Calculated properties

compound; symmetry; case; method; remark; result
Ru(0001) surface with a monolayer of hydrogen adsorbed at fcc hollow sites; -; "O atom (in C8H21HfO4; bonded to C and Hf; O-C 1.41 Å, O-Hf 1.94 Å; one of 2 alike) of reacted Hf(OEt)4 (turned into C8H21HfO4 (with H from the slab, on Ru)), at a coverage of 0.63/nm²"; PBEsol ΔSCF on r2SCAN+rVV10 geometries; "not checked against measurements; other products may be lower"; core-level O 1s binding-energy shift (relative to O bonded to C and Hf in gaseous Hf(OEt)4, a mean over 4 such atoms, after adding the adsorbate-free surface's work function) -0.90 eV
amorphous In-Ga-Zn oxide (In:Ga:Zn = 2:1:1); -; O atom (neighbours Ga at 1.98 Å (which has 5 O), In at 2.11 Å (5 O), In at 2.20 Å (6 O), In at 2.32 Å (6 O)), defect-free, quenched sample 8; HSE06 ΔSCF on r2SCAN geometries; "not checked against measurements; a learned potential made the glass"; core-level O 1s binding-energy shift (relative to its element's mean in the defect-free film) 0.06 eV
amorphous In-Ga-Zn oxide (In:Ga:Zn = 4:1:1); -; "O atom (neighbours In at 2.12 Å (which has 6 O), In at 2.15 Å (4 O), In at 2.22 Å (6 O), In at 2.33 Å (5 O); 2.38 Å from the defect) at an O vacancy (charge 0; the missing O was bonded to 4 In; nearest metals In at 1.6 Å, In at 1.9 Å, In at 2.0 Å, In at 2.7 Å and In at 3.6 Å)"; HSE06 ΔSCF on r2SCAN geometries; "not checked against measurements; a learned potential made the glass"; core-level O 1s binding-energy shift (relative to its element's mean in the defect-free film) -0.05 eV
a-GaZnO (Ga:Zn = 5:1); -; "O atom (neighbours Ga at 1.84 Å (which has 4 O), Ga at 1.92 Å (4 O), Ga at 1.93 Å (4 O); 2.0 Å from the defect) at an O vacancy holding one H (charge +1; as H on metal; the missing O was bonded to 3 Ga; nearest metals Ga at 1.9 Å, Ga at 2.0 Å, Ga at 2.3 Å, Ga at 3.4 Å and Ga at 3.4 Å)"; HSE06 ΔSCF on r2SCAN geometries; "not checked against measurements; a learned potential made the glass; without the cell's charged background, about 0.2 eV higher per unit of positive charge"; core-level O 1s binding-energy shift (relative to its element's mean in the defect-free film) 0.59 eV
monoclinic HfO2(001) film on an amorphous SiO2 substrate; -; "O atom (bonded to 1 H at 0.98 Å, 1 Si at 1.67 Å and 1 Hf at 2.39 Å; bonded to the added H; 0.8 Å into the amorphous SiO2 from the interface) at interstitial H (charge +1; 1.7 Å into the amorphous SiO2 from the interface) in a stack"; PBEsol ΔSCF on HSE06 geometries; "atoms' shifts narrowly missed their lab check; one small model of the interface"; "core-level O 1s binding-energy shift (relative to the same atom without the defect) 2.96 eV; initial-state part of the O 1s shift (relative to the same atom without the defect) 2.29 eV; final-state (screening) part of the O 1s shift (relative to the same atom without the defect) 0.67 eV"
amorphous In-Ga-Zn oxide (In:Ga:Zn = 10:1:1); -; O atom (neighbours Zn at 2.02 Å (which has 4 O), In at 2.05 Å (5 O), In at 2.12 Å (6 O)), defect-free, quenched sample 6; HSE06 ΔSCF on r2SCAN geometries; "not checked against measurements; a learned potential made the glass"; core-level O 1s binding-energy shift (relative to its element's mean in the defect-free film) -0.08 eV
amorphous multicomponent oxide with In, Ga and Zn cations in a mole ratio of 3:2:1; -; "O atom (neighbours Zn at 2.02 Å (which has 4 O), Zn at 2.08 Å (4 O), In at 2.13 Å (5 O), In at 2.44 Å (6 O), In at 2.45 Å (5 O); 2.45 Å from the defect) at interstitial H (charge -1; as H on metal; nearest metals In at 1.9 Å, In at 1.9 Å, Zn at 2.3 Å, In at 2.7 Å and Ga at 3.3 Å)"; HSE06 ΔSCF on r2SCAN geometries; "not checked against measurements; a learned potential made the glass; usually not the lowest form at this charge; without the cell's charged background, about 0.2 eV higher per unit of positive charge"; core-level O 1s binding-energy shift (relative to its element's mean in the defect-free film) -0.46 eV
amorphous SiO2 with 4.1 F atoms/nm²; -; O atom (bonded to C and Hf, and to Si of the surface) of intact adsorbed Hf(MeCp)2Me(OMe), at a coverage of 0.69/nm²; r2SCAN ΔSCF on r2SCAN+rVV10 geometries; "not checked against measurements; one small patch, and a learned potential made the glass; the surface is metastable, as it has a lower form; partly dissociated, with a bond stretched by over 18%"; "core-level O 1s binding-energy shift (relative to O bonded to C and Hf in gaseous Hf(MeCp)2Me(OMe)) 2.18 eV; initial-state part of the O 1s shift (relative to O bonded to C and Hf in gaseous Hf(MeCp)2Me(OMe)) 2.50 eV; final-state (screening) part of the O 1s shift (relative to O bonded to C and Hf in gaseous Hf(MeCp)2Me(OMe)) -0.32 eV"
p(2×2)-O/Pt(111) (0.25 ML, fcc hollow); -; "O atom (in OH; bonded to H, and to Pt of the surface) of reacted acetic acid (split into C2H3O (on O and Pt) and OH (on Pt)), at a coverage of 0.94/nm²"; r2SCAN ΔSCF on r2SCAN+rVV10 geometries; "not checked against measurements; other products may be lower"; "core-level O 1s binding-energy shift (relative to O bonded to H and C in gaseous AcOH, after adding the adsorbate-free surface's work function) -4.92 eV; initial-state part of the O 1s shift (relative to O bonded to H and C in gaseous AcOH, after adding the adsorbate-free surface's work function) -0.57 eV; final-state (screening) part of the O 1s shift (relative to O bonded to H and C in gaseous AcOH, after adding the adsorbate-free surface's work function) -4.35 eV"
amorphous Al2O3 on the (-201) surface of β-Ga2O3; -; "O atom (bonded to 1 H at 0.97 Å and 3 Al at 1.97 to 2.02 Å; bonded to the added H; 0.9 Å into the amorphous Al2O3 from the interface) at interstitial H (charge +1; 0.5 Å into the amorphous Al2O3 from the interface) in a stack"; HSE06 ΔSCF; "atoms' shifts narrowly missed their lab check; one small model of the interface; the glass has partly ordered; includes this model's interface dipole"; core-level O 1s binding-energy shift (relative to the mean line inside the β-Ga2O3 without the defect) 2.58 eV
clean GaAs(110) surface; -; "O atom (in CH3O; bonded to C, and to Ga of the surface) of the adsorbed product of the step MeOH → OMe* + H* (MeOH dissociates at a bond to H), at a coverage of 0.74/nm²"; PBEsol ΔSCF on r2SCAN+rVV10 geometries; "not checked against measurements; the product may have lower forms"; core-level O 1s binding-energy shift (relative to O bonded to H and C in gaseous MeOH) -3.90 eV
bare Al(111) slab; -; O atom (bonded to N, and to Al of the surface) of intact adsorbed NO, at a coverage of 0.91/nm²; PBEsol ΔSCF on r2SCAN+rVV10 geometries; "not checked against measurements; at best metastable, as a reacted form is lower"; core-level O 1s binding-energy shift (relative to O bonded to 2 H in gaseous H2O, after adding the adsorbate-free surface's work function) -5.24 eV
chlorine-passivated Si0.5Ge0.5(100)-2×1 surface (one Cl on each dimer atom); -; O atom (bonded to 2 Si of the surface) of reacted N2O (split into N2 (with no bond to the surface) and O (on Si)), at a coverage of 0.82/nm²; r2SCAN ΔSCF on r2SCAN+rVV10 geometries; "not checked against measurements; one random arrangement of the alloy; other products may be lower"; "core-level O 1s binding-energy shift (relative to O bonded to N in gaseous N2O) -4.64 eV; initial-state part of the O 1s shift (relative to O bonded to N in gaseous N2O) -1.16 eV; final-state (screening) part of the O 1s shift (relative to O bonded to N in gaseous N2O) -3.48 eV"
monoclinic HfO2; P21/c; Ti on Hf's site next to Y on Hf's site, charge -1, atom: O with 1 Ti at 1.82 Å, 1 Hf at 2.15 Å and 1 Y at 2.24 Å, 1.8 Å from the defect; PBEsol ΔSCF on r2SCAN geometries; such values missed their lab check; "core-level O 1s binding-energy shift (relative to the same site in the perfect crystal) -0.21 eV; core-level O 1s binding-energy shift (relative to the mean over O's sites in the perfect crystal) -0.45 eV"
a-HfO2 on a-InGaZnO4; -; "O atom (bonded to 1 H at 0.98 Å, 1 Ga at 1.96 Å, 1 Zn at 1.97 Å and 1 In at 2.26 Å; bonded to the added H; 4.9 Å into the amorphous InGaZnO4 from the interface) at an O vacancy with added 2 H (charge +4; 5.5 Å into the amorphous InGaZnO4 from the interface) in a stack"; HSE06 ΔSCF; "atoms' shifts narrowly missed their lab check; one small model of the interface; includes a wider rearrangement of the stack; atoms move off their sites; the passivant doesn't stay bonded at the defect"; core-level O 1s binding-energy shift (relative to the same atom without the defect) 2.23 eV
monolayer MoS2 capped with amorphous SiO2; -; "O atom (bonded to 3 Si at 1.76 to 1.80 Å; 4.4 Å from the defect's centre; 5.5 Å into the amorphous SiO2 from the interface) at an O vacancy (charge +2; 1.8 Å into the amorphous SiO2 from the interface) in a stack"; r2SCAN ΔSCF on HSE06+D3(BJ) geometries; "atoms' shifts narrowly missed their lab check; one small model of the interface; includes a wider rearrangement of the stack"; core-level O 1s binding-energy shift (relative to the same atom without the defect) 3.26 eV
amorphous In-Zn oxide (In:Zn = 2:1); -; "O atom (of a hydroxyl; neighbours Zn at 2.12 Å (which has 4 O), In at 2.13 Å (5 O), In at 2.25 Å (6 O); H at 1.023 Å; 1.02 Å from the defect) at interstitial H (charge +1; as a hydroxyl; nearest metals In at 2.6 Å, In at 2.7 Å, In at 2.7 Å, Zn at 2.8 Å and In at 2.9 Å)"; r2SCAN ΔSCF; "a learned potential made the glass; includes a lasting rearrangement of the glass; without the cell's charged background, about 0.2 eV higher per unit of positive charge"; core-level O 1s binding-energy shift (relative to its element's mean in the defect-free film) 1.38 eV
amorphous Ga2O3 (a-Ga2O3); -; "O atom (of a hydroxyl; neighbours Ga at 1.85 Å (which has 5 O), Ga at 2.01 Å (6 O); H at 1.003 Å; 1.0 Å from the defect) at interstitial H (charge -1; as a hydroxyl; nearest metals Ga at 2.4 Å, Ga at 2.5 Å, Ga at 2.7 Å, Ga at 3.3 Å and Ga at 3.3 Å)"; LAK ΔSCF on r2SCAN geometries; "a learned potential made the glass; metals trap two of the electrons; includes a lasting rearrangement of the glass; without the cell's charged background, about 0.2 eV higher per unit of positive charge"; core-level O 1s binding-energy shift (relative to its element's mean in the defect-free film) 0.49 eV
HfO2/SiO2 on Si(110); -; "O atom (bonded to 4 Hf at 2.11 to 2.35 Å; 2.1 Å from the defect's centre; 1.6 Å into the amorphous HfO2 from the SiO2/HfO2 interface nearest the channel's upper face) at an O vacancy (charge 0; 3.5 Å into the amorphous HfO2 from the SiO2/HfO2 interface nearest the channel's upper face) in a stack"; PBEsol ΔSCF on HSE06 geometries; "atoms' shifts narrowly missed their lab check; one small model of the interface"; "core-level O 1s binding-energy shift (relative to the same atom without the defect) 0.08 eV; initial-state part of the O 1s shift (relative to the same atom without the defect) 0.32 eV; final-state (screening) part of the O 1s shift (relative to the same atom without the defect) -0.24 eV"
a-HfO2 on a-InGaZn4O7; -; "O atom (bonded to 3 Hf at 2.03 to 2.19 Å; 3.1 Å from the defect's centre; 3.4 Å into the amorphous HfO2 from the interface) at an O vacancy with added H (charge +3; 5.1 Å into the amorphous HfO2 from the interface) in a stack"; r2SCAN ΔSCF on HSE06 geometries; "atoms' shifts narrowly missed their lab check; one small model of the interface; includes a wider rearrangement of the stack; atoms move off their sites; the passivant doesn't stay bonded at the defect; the defect has rebonded away from its first site"; core-level O 1s binding-energy shift (relative to the same atom without the defect) 0.90 eV
amorphous In-Ga-Zn oxide (In:Ga:Zn = 3:1:1); -; O atom (neighbours Ga at 1.91 Å (which has 5 O), In at 2.07 Å (5 O), In at 2.15 Å (6 O)), defect-free, quenched sample 5; r2SCAN ΔSCF; "not checked against measurements; a learned potential made the glass"; core-level O 1s binding-energy shift (relative to its element's mean in the defect-free film) -0.29 eV
gaseous 2,2,2-trifluoroethanol (CF3CH2OH); -; O atom (bonded to H and C), isolated-molecule calculation; CCSD(T) with a fixed core hole on r2SCAN+rVV10 geometries; -; core-level O 1s binding-energy shift (relative to O bonded to 2 H in gaseous H2O) 0.06 eV
a-GaZnO (Ga:Zn = 1:5); -; "O atom (neighbours Ga at 1.87 Å (which has 4 O), Zn at 1.89 Å (3 O), Zn at 1.99 Å (4 O), Zn at 2.37 Å (4 O); 2.66 Å from the defect) at an O vacancy (charge +2; the missing O was bonded to 1 Ga and 2 Zn; nearest metals Zn at 2.2 Å, Zn at 2.3 Å, Ga at 2.7 Å, Ga at 3.1 Å and Zn at 3.3 Å)"; LAK ΔSCF on r2SCAN geometries; "not checked against measurements; a learned potential made the glass; includes a lasting rearrangement of the glass; without the cell's charged background, about 0.2 eV higher per unit of positive charge"; core-level O 1s binding-energy shift (relative to its element's mean in the defect-free film) 0.59 eV
amorphous In-Ga oxide (In:Ga = 1:5); -; "O atom (neighbours Ga at 1.84 Å (which has 4 O), Ga at 1.84 Å (4 O), Ga at 1.96 Å (5 O); 2.37 Å from the defect) at an O vacancy (charge +2; the missing O was bonded to 3 Ga; nearest metals Ga at 2.1 Å, Ga at 2.3 Å, Ga at 2.7 Å, Ga at 2.7 Å and Ga at 3.8 Å)"; r2SCAN ΔSCF; "not checked against measurements; a learned potential made the glass; without the cell's charged background, about 0.2 eV higher per unit of positive charge"; core-level O 1s binding-energy shift (relative to its element's mean in the defect-free film) 0.56 eV